First-principles data

an In vacancy near the interface of Al2O3 on cation-terminated In0.5Ga0.5As(001) (0.3 Å into the In0.5Ga0.5As from interface 2, the lower cation-terminated (001) face of In0.5Ga0.5As against Al2O3, at a site bonded to 2 As + 3 O) was studied in HISS (remark: one site in one model; the defect moves or rebonds away from this site; includes a wider rearrangement of the stack; not converged with the cell's size; the same calculation in HSE06 missed its lab check), where its transition level above valence band of In0.5Ga0.5As (+1/-1) equals 0.47 eV.